DFT (PBEsol) run on Cu7LiO4 (No. 10) finished: electron effective mass = 1.96 electron masses